At the GGA-PBEsol level, cubic rocksalt (B1) ZnO doped with lanthanum on 4.17% of the cation sites, charge-balanced by vacancies on 2.08% of the cation sites (fully relaxed, single Zn45La2O48 SQS) (remark: the same calculation in r2SCAN+rVV10 missed its lab check) shows an energy difference from the wurtzite phase, E − E_wurtzite of 204.5 meV per formula unit. At the r2SCAN meta-GGA level, an O atom (neighbours Ga at 1.87 Å (which has 5 O), Ga at 1.90 Å (5 O), Ga at 2.09 Å (4 O), Ga at 2.11 Å (5 O); 2.28 Å from the defect) at an O vacancy holding one H (charge 0; as H on metal; the missing O was bonded to 3 Ga; nearest metals Ga at 1.6 Å, Ga at 1.8 Å, Ga at 2.3 Å, Ga at 3.3 Å and Ga at 3.7 Å) in amorphous-phase Ga2O3 (remark: not checked against measurements; a learned potential made the glass; this form is never the stable one in HSE06) shows an A_iso(¹⁷O) of -120 MHz, a principal ¹⁷O HFCC (smallest in magnitude) of -108 MHz, a ¹⁷O HFC tensor principal value of intermediate magnitude of -108 MHz and a largest-magnitude principal component of the oxygen-17 hyperfine interaction of -143 MHz. At the r2SCAN meta-GGA level, an O atom (bonded to 1 In and 3 Zn; 2.78 Å from the defect) at interstitial H (charge +1; as a hydroxyl; nearest metals In at 2.7 Å, Zn at 2.7 Å, In at 2.8 Å, In at 2.9 Å and In at 3.2 Å) in a-In-Zn-O (cation ratio In:Zn = 5:1) (remark: such values missed their lab check; a learned potential made the glass; includes a lasting rearrangement of the glass) shows a ¹⁷O quadrupolar coupling constant C_Q of 3.20 MHz and an electric field gradient asymmetry parameter of 0.51. According to LC-ωPBE-D3(BJ)/SMD//B3LYP-D4, neutral hydrolysis of the Si-O bond of Si(C6H5)(OH)2-OSiH3 in water (cluster model of a low-k film or silane monolayer) (3 additional explicit water molecules, pure water, associative mechanism) (remark: this method missed its lab check; the change with temperature is unreliable) has a log10 of the per-bond transition state theory rate in s⁻¹ at 80 °C in pure H2O of -1.0 and a log10 of the per-bond transition state theory rate in s⁻¹ at 160 °C in pure H2O of -0.2. According to LDA on PBEsol geometries, randomly distributed O interstitials in cubic Mo3Al in Pm-3n, #223 (12.0 defects per 100 lattice sites) has a Fermi-level DOS per atom of 0.53 states/(eV atom). According to HSE06 hybrid DFT, a Se_{Zn} center in zinc monoselenide (ZnSe) (spin magnetic moments of 0 and 1 μB in charge states +2 and +1, respectively) has a ΔQ (+2/+1) of 5.30 amu^½ Å and a maximum atomic displacement between charge states +2 and +1 of 0.51 angstrom. According to PBE0-D3(BJ)//ωB97X-D3(BJ), the product complex of the gas-phase protolysis MnCp2 + HCOOH → Mn(HCOO)Cp + CpH (sextet) (remark: not checked against measurements; a ground state's spin is unsure) has an enthalpy relative to the separated reactants at 298 K of -69.4 kJ/mol. At the optB86b-vdW on r2SCAN geometries level, Ir impurity in hexagonal osmium (Os) in P63/mmc, #194 (remark: the same calculation in r2SCAN missed its lab check on differences between solutes) shows an equilibrium activation energy for diffusion by the vacancy mechanism, relative to its most stable site of 6.24 eV. According to r2SCAN+rVV10, Si0.5Ge0.5(100)-(2×1), one H per dimer atom, with 3.3 HCl nm⁻² adsorbed (periodic surface cell, 1.23 nm² in area) (remark: a rebuilt layer, which a real surface needn't reach; one random arrangement of the alloy) has a mean H-Si bond length for added H bonded to 1 Si of 1.485 angstrom. According to PBEsol ΔSCF on r2SCAN+rVV10 geometries, an N atom (bonded to 2 C and Si, and to Ru of the surface; one of 2 alike) of intact adsorbed SiH2(NMe2)2 on Ru(0001), with a quarter layer of O in hcp hollows (2×2) (coverage 0.99 per nm²) (remark: not checked against measurements; at best metastable, as a reacted form is lower; a bond of the surface opens) has a core-level N 1s binding-energy shift (relative to N bonded to 2 C and Si in gaseous SiH2(NMe2)2, after adding the adsorbate-free surface's work function) of -0.59 eV. At the rev-vdW-DF2//r2SCAN+rVV10 level, a neutral In atom on Si's site in H-terminated Si(001)-(2×1) under −3.0% biaxial strain (simulation box cross-sectional area: 2.22 nm2) (remark: r2SCAN+rVV10 missed its lab check) shows a layer-9-to-layer-6 segregation energy, negative for favourable segregation of -0.02 eV and a segregation energy from the ninth atomic layer to the top atomic layer, with that site's H gone to the gas as ½ H2 (negative if favourable) of -0.53 eV. At the r2SCAN+rVV10 level, the band of the symmetric Ir-C stretch of C bonded to three Ir and O (mixed with the skeletal bend at Ir bonded to C and 9 Ir; skeletal bend at Ir bonded to C, Co and 9 Ir; one mode per cell) at the reacting site after the step CoCp(CO)2 → Co(C5H5)(CO)* + CO* on adsorbate-free Ir(111) (computational cell 1.0 nm² in area) (remark: not checked against measurements; the product may have lower forms) shows an infrared intensity per cell for polarization perpendicular to the surface of 0.1 km/mol. At the LC-ωPBE-D3(BJ)/SMD//B3LYP-D4 level, Si-O bond cleavage of the Si(CH2Cl)(CH3)2-OSiH3 cluster for a silylated oxide or low-k film, via acid hydrolysis by H3O⁺ in water (explicit solvation by 3 extra waters, 1 molar etchant, direct channel, not via an adduct) (remark: this method missed its lab check; the change with temperature is unreliable; probably too high, as the hydronium must stay beside the bond) shows a log₁₀(k_TST/s⁻¹) per bond (80 °C, [etchant] = 1 M) of -3.1 and a log₁₀(k_TST/s⁻¹) per bond (160 °C, [etchant] = 1 M) of -1.5. According to r2SCAN+rVV10 on rev-vdW-DF2 geometries, an ordered monolayer of the thiol C11H25NS (R-SH → RS* + ½ H2, R = 11-aminoundecyl) on bare Al(111) substrate (coverage 3.63 molecules nm⁻², 1 per surface cell) (remark: this kind of calculation missed its lab check; such changes were mostly too negative; a thicker slab binds a little more weakly) has a work function shift ΔΦ on coating of -0.63 eV. According to RPBE, Sb at the Σ5 (210)[001] symmetric tilt grain boundary in bcc Mo (one solute atom per 0.89 nm²) (remark: the same calculation in r2SCAN missed its lab check) has an E_seg at the most favorable segregation site, relative to a substitutional site in bulk Mo (negative if bound) of -0.75 eV. According to TASK, C on Si's site near the interface of SiO2 on the polar faces of 4H-SiC (model 3) (1.6 Å into the 4H-SiC from interface 2, the C face, (000-1), of 4H-SiC against SiO2, at a site bonded to 4 C) (remark: one site in one model; shallow levels aren't counted; includes a wider rearrangement of the stack) has a stable charge state in the p-type limit (E_F at the top of the 4H-SiC valence band) of 0.00 e and a lowest-formation-energy charge state at the 4H-SiC conduction band minimum of -2 e. According to LAK on r2SCAN geometries, a Zn atom (bonded to 4 O; 3.40 Å from the defect) at interstitial H (charge -1; as H on metal; nearest metals Zn at 1.6 Å, Zn at 1.8 Å, Zn at 3.0 Å, Zn at 3.0 Å and Zn at 3.2 Å) in a-Ga-Zn-O (cation ratio Ga:Zn = 1:5) (remark: such values missed their lab check; a learned potential made the glass; usually not the lowest form at this charge; the sign means little, as η is near 1) has an electric quadrupole interaction constant C_Q(⁶⁷Zn) of -24.9 MHz. According to PW6B95-D3(BJ)//ωB97X-D3(BJ), the product complex of the gas-phase ligand exchange Nb(CH3)3Cl2 + Zn(C2H5)2 → Nb(C2H5)(CH3)3Cl + Zn(C2H5)Cl (singlet) (remark: not checked against measurements) has an enthalpy relative to the separated reactants at 298 K of -39.2 kJ/mol. At the r2SCAN+rVV10 level, AlN in the flat-layer P6_3/mmc-type hexagonal structure (planarity imposed), with Mg on 8.33% and Zr on 8.33% of cation sites (in-plane lattice fixed to that of wurtzite (0001) at -1% biaxial strain, one Al40Mg4Zr4N48 special quasirandom structure) shows a mean q_B(Al) of 2.52 e, a mean q_B(Mg) of 1.70 e, a mean q_B(Zr) of 2.29 e and a mean q_B(N) of -2.43 e. According to r2SCAN meta-GGA, hydrogen interstitial at the Sb-core 90-degree Shockley partial in cubic gallium(III) antimonide (GaSb) in F-43m, #216 (Burgers vector 1/6⟨112⟩, line along ⟨110⟩, glide plane (111), core structure: glide set, with the double-period reconstruction, one defect per 17.3 Å of line) (remark: this method missed its lab check in Si; includes the potential of a charged line, which depends on the cell) has a dislocation binding energy with the Fermi level at the middle of the band gap, positive if attractive, defect charge +1 in the bulk and -1 at the dislocation core of 0.99 eV and a binding energy to the dislocation in charge state -1 (positive = attractive) of 1.19 eV. According to r2SCAN+rVV10, the reaction Cd* + F* + SiH4(g) → CdH* + SiH3F(g) at a top Cd atom (originally bonded to 7 F) on CdF2 (111) (periodic surface cell, 1.50 nm² in area) (remark: not checked against measurements; a state may be metastable) has a ΔE of ligand uptake of 0.33 eV. According to DD-PBE0 on HSE06 geometries, the Be_{Ga}–O_{As} center in gallium monoarsenide (GaAs) (charge -1, spin 1/2, about Cs symmetry, nucleus: As with 4 Ga at 2.44 to 2.46 Å, 2.46 Å from the atom with the most spin) (remark: this charge is never the stable one) has a quadrupole coupling constant e²qQ/h of ⁷⁵As of 19.8 MHz and a N↑ − N↓ in the atom's Voronoi cell of 0.060 electrons. At the GGA-PBEsol level, Si diffusion along the coincidence interface of W(001) with TiN(001) (8:9 lattice match, 45° rotation, strains of -0.2% and -0.2% in TiN) (remark: the same calculation in r2SCAN missed its lab check; an idealized interface) shows an activation energy Q for diffusion parallel to [010], incl. any defect formation of 3.29 eV, an activation energy Q for diffusion parallel to [-100], incl. any defect formation of 3.21 eV, a change in diffusion activation energy from bulk to boundary (direction of lowest activation energy) of -1.77 eV and a Q_gb,min − Q_bulk + E_seg of -3.51 eV. At the HSE06 hybrid DFT level, an Au_{i} center in 4H-carborundum in P63mc, #186 (4H polytype, charge 0, spin 1/2, about C1 symmetry, nucleus: Au with 3 C at 1.98 to 2.41 Å and 4 Si at 2.15 to 2.58 Å, part of the defect, 2.15 Å from the atom with the most spin) (remark: this charge is never the stable one) shows a N↑ − N↓ in the atom's Voronoi cell of 0.005 electrons and a N_p↑ − N_p↓ in the atom's PAW sphere of 0.006 electrons. According to binary-encounter-Bethe (BEB) theory on G0W0 levels//ωB97X-D3(BJ), gaseous SiCl3(Me-amd) (name: trichloro(N,N'-dimethylacetamidinato)silane) (remark: this method missed its lab check) has a σ_max (total electron-impact ionization) of 28.4 Å². According to PBEsol on HSE06 geometries, a K_{Al} center in aluminium nitride (AlN) (charge -1, spin 1/2, about Cs symmetry, nucleus: Al with 4 N at 1.87 to 1.90 Å, 4.48 Å from the atom with the most spin, mean of 2 alike) has a N↑ − N↓ in the atom's Voronoi cell of 0.005 electrons. At the r2SCAN+rVV10 level, the reaction Al* + 3 F* + 2 Hdmae(g) → Al vacancy + AlF(dmae)2(g) + 2 HF(g) (dmae = 2-dimethylaminoethoxide) at a top Al atom (originally bonded to 5 F) on α-AlF3(01-12) at its fivefold site (1.92 nm² cell) (remark: this method missed its lab check on which materials etch) shows an overall ΔE per removed atom of 4.61 eV. At the r2SCAN+rVV10 in VASP level, monolayer WS2 with an adsorbed Nb_4 cluster (lowest-energy isomer identified, without surface reaction) (remark: this method missed its lab check) shows a per-atom atomization energy of the supported cluster, to free atoms and the bare surface of 3.99 eV. At the r2SCAN+rVV10//rev-vdW-DF2 level, NiCl2* → NiCl* + Cl* on the Ni-terminated δ-Ni2Si(100) surface (b < a < c setting) with 13.4 Si/nm² preadsorbed (slab area 1.05 × 10⁻¹⁴ cm² per cell) (remark: the same calculation in rev-vdW-DF2 missed its lab check on clean surfaces' barriers; the saddle is mainly another motion than the bond's breaking) shows a transition-state energy referenced to the vapor-phase reactant of -3.22 eV and a transition-state destabilisation relative to the clean surface, both energies referenced to the gas (positive = less stable) of 0.25 eV. At the r2SCAN-D4//ωB97X-D3(BJ) level, an intermediate of the gas-phase silylation Rh(acac)(cod) + SiH2Cl2 → Rh(SiHCl2)(cod) + Hacac (singlet, whose only reacting bonds are the old Rh-O and the new Rh-Si; Hacac: acetylacetone (enol), acac: acetylacetonate, cod: 1,5-cyclooctadiene) (remark: not checked against measurements) shows an enthalpy relative to the separated reactants at 298 K of -27.3 kJ/mol. According to PBEsol ΔSCF on r2SCAN+rVV10 geometries, a C atom (bonded to 2 H, N and C; one of 2 alike) of intact adsorbed HNEt2 on pristine α-Al2O3(0001) (surface coverage 0.73 nm⁻²) (remark: not checked against measurements) has a core-level C 1s binding-energy shift (relative to C bonded to 2 H, N and C in gaseous HNEt2) of 0.25 eV. At the G0W0@ωB97X-D3(BJ)//ωB97X-D3(BJ) level, gaseous WCl5(NiPr2) (name: pentachloro(diisopropylamido)tungsten) (remark: not checked against measurements) shows an E_B of occupied level 7 (numbered from the HOMO, degenerate levels grouped) of 12.6 eV, an E_B of occupied level 8 (numbered from the HOMO, degenerate levels grouped) of 12.6 eV, an E_B of occupied level 9 (numbered from the HOMO, degenerate levels grouped) of 12.9 eV, an E_B of occupied level 10 (numbered from the HOMO, degenerate levels grouped) of 13.3 eV, an E_B of occupied level 11 (numbered from the HOMO, degenerate levels grouped) of 13.3 eV and an E_B of occupied level 12 (numbered from the HOMO, degenerate levels grouped) of 13.8 eV.